Simulation summary

We ran RPBE//rev-vdW-DF2 on TiCp2 adsorbed on N/Ti-terminated TiN(100) (remark: the same calculation in rev-vdW-DF2 missed its lab check) and found that its E_f [reference phases: Ti(s), CH4(g), H2(g)] is 12.76 eV.
We ran DFT (r2SCAN) on a Zn atom (bonded to 3 O; to 4 O without the defect; 2.29 Å from the defect) at an O vacancy holding one H (charge +1; as H on metal; the missing O was bonded to 1 In, 1 Ga and 1 Zn; nearest metals Ga at 2.0 Å, Zn at 2.3 Å, In at 2.7 Å, Zn at 3.3 Å and Zn at 3.5 Å) in amorphous In-Ga-Zn oxide (In:Ga:Zn = 1:3:6) (remark: not checked against measurements; a learned potential made the glass; includes a lasting rearrangement of the glass; without the cell's charged background, about 0.2 eV higher per unit of positive charge; with the core hole its sign may differ) and found that its initial-state Zn 1s binding energy relative to the average for zinc in the defect-free film is 0.97 eV and its initial-state contribution to the Zn 1s binding energy shift, referenced to the same atom with no defect present is 0.88 eV.
When the dissociative attachment process e + TiOF2 → F⁻ + TiOF in the gas phase is calculated with ωB97M-V//ωB97X-D3(BJ) (remark: not checked against measurements; unsure, as CCSD(T) disagrees), the thermochemical threshold Eth(0 K) is 2.86 eV.
When an adlayer of Me-amd on Al-terminated RuAl(100) (1.07 nm² cell, Me-amd: N,N'-dimethylacetamidinate) is calculated with rev-vdW-DF2 (remark: a forced packing, past saturation), the WF at 4.7 per nm² is 2.19 eV, the average net Bader charge on each adsorbate at 4.7 nm^-2 is -0.97 e, the WF at 5.6 per nm² is 4.39 eV and the average net Bader charge on each adsorbate at 5.6 nm^-2 is -0.85 e.